Calculated properties

When ZrNbCN [#11] is calculated with HISS, the calculated E_gap is 0.0 eV.
When Gd2Si2O7 [#12] (+1.5% biaxial strain in the (100) plane, other dimensions held) is calculated with MACE-MPA-0 (machine-learned potential), the lowest ω_opt(Γ) (< 0 if imaginary) is 75.05 cm⁻¹.
In experiments on unstrained CeO2 (Fm-3m), the band gap is 3.15 eV. We ran hybrid DFT (HSE06) on ceria (CeO2) (-3% biaxial strain in the (110) plane) and found that its calculated E_gap is 3.5 eV.
When SrAg2SiS3Se [#1] is calculated with DFT (r2SCAN), the lowest ω_opt(Γ) (< 0 if imaginary) is 48.33 cm⁻¹.
When LiLaS2 [#141] (on the lattice of LiYS2) is calculated with TPSS, the calculated lowest direct band-gap energy E_dir is 1.729 eV.
We ran revTPSS on SrCaMgAsSb [#36] (remark: doubtful: it includes the strain energy of another functional's geometry) and found that its formation enthalpy is -1.1 eV per atom.
We ran DFT (r2SCAN) on delafossite CuAlO2 [#166] (+0.8% uniaxial strain along [11-20]) and found that its strain energy Es is 0.562 meV/atom and its uniaxial stress (tension positive) is 2.258 GPa.
We ran DFT (PBEsol) on Nb6MoW5 [#44] and found that its volume is 16 Å^3/atom.
We ran DFT (PBEsol) on Sn6SiO8 [#216] (+1.12% shear strain between [110] and [001]) (remark: without LO-TO splitting) and found that its highest-frequency Γ mode without LO–TO splitting is 825 cm⁻¹.
When Mg3Hg4S5Se2 [#160] is calculated with MACE-MPA-0 (machine-learned potential), the volume is 27 Å^3/atom.
We ran PBE0 on Th2NAsO [P3m1] and found that its calculated lowest direct band-gap energy E_dir is 2.393 eV.
When ordered Sc3Bi2Se0.5S0.5 [#12] is calculated with SCAN (remark: doubtful: it includes the strain energy of another functional's geometry), the mixing energy relative to Sc3Bi2Se and Sc3Bi2S in the Immm structure is 0.666 meV/atom.